Simulation summary

Calculations on SbAs2S4 [P1] with r2SCAN+rVV10 yield a B0 of 15 GPa. Calculations on Sc₂SnTe₄ [C2/m, #12] with r2SCAN yield a B0 of 33 GPa. Calculations on La2Mn2O3Se2 [I4/mmm] with r2SCAN yield a B0 of 83 GPa. Calculations on Sn2Te5 [C2/m] with r2SCAN+rVV10 yield a B0 of 21 GPa. Calculations on CuPt-ordered InSb₀.₅As₀.₅ with r2SCAN+rVV10 yield a B0 of 51 GPa. Calculations on Ag₃Mg₂SbO₆ [R3̄c, #167] with r2SCAN yield a B0 of 123 GPa. Calculations on AgCu₂PS₄ [Pmn2₁, #31] with r2SCAN yield a B0 of 77 GPa. With r2SCAN+U, we obtain for TiV2O7 [Pa-3] a B0 of 68 GPa. With PBEsol, we obtain for Ag₇Sn [P6̄m2, #187] a B0 of 111 GPa. With r2SCAN+rVV10, we obtain for BaIn₂P₂ [P2₁/m, #11] a B0 of 47 GPa. Calculations on SmFeAl₄ [Pmma, #51] with r2SCAN yield a B0 of 90 GPa. Calculations on Tl2Mn2(SO4)3 [P213] with r2SCAN+U yield a B0 of 52 GPa. Calculations on Cr₄AlB₆ MAB phase with r2SCAN yield a B0 of 230 GPa. With r2SCAN, we obtain for BeAl2SiN4 [Pc] a B0 of 221 GPa. With r2SCAN, we obtain for AgAsO2 [C2] a B0 of 48 GPa. With r2SCAN+rVV10, we obtain for AgGaTeS [Cc, #9] a B0 of 58 GPa. With r2SCAN+rVV10, we obtain for ZnGeBiAs [I2₁2₁2₁, #24] a B0 of 56 GPa. With r2SCAN+rVV10, we obtain for BaY₂Se₄ [Pnma, #62] a B0 of 57 GPa. With r2SCAN, we obtain for Al₂CS [I4̄2d, #122] a B0 of 121 GPa. Calculations on Mn₆AlSi [C2/m, #12] with r2SCAN yield a B0 of 96 GPa. Calculations on SrAl₂Sb₂O₇ [R32, #155] with r2SCAN+rVV10 yield a B0 of 67 GPa. With r2SCAN, we obtain for Ti₄SiN₃ [P6₃/mmc, #194] a B0 of 232 GPa. With r2SCAN, we obtain for ordered BeTe₀.₇₅Se₀.₂₅ [P4̄m2, #115] a B0 of 63 GPa. With r2SCAN, we obtain for Mn6RuRh [P4/mmm] a B0 of 125 GPa. Calculations on Co₅Si₃ [P6₃/mcm, #193] with r2SCAN yield a B0 of 197 GPa. With r2SCAN, we obtain for Cd₂Mn₃O₈ [C2/m, #12] a B0 of 161 GPa. With r2SCAN+rVV10, we obtain for MgAl₂Te₄ [I4̄, #82] a B0 of 32 GPa. Calculations on Y5Se7 [C2/m] with PBEsol yield a B0 of 70 GPa. With r2SCAN+U, we obtain for Cu₂Ti₃O₈ [C2/m, #12] a B0 of 143 GPa. Calculations on Y₂AlGe₃ [Pnma, #62] with PBEsol yield a B0 of 80 GPa. With r2SCAN+U, we obtain for MnTi₂O₆ [C2/m, #12] a B0 of 221 GPa. With r2SCAN, we obtain for thorium nitride chloride [P4/nmm, #129] a B0 of 89 GPa.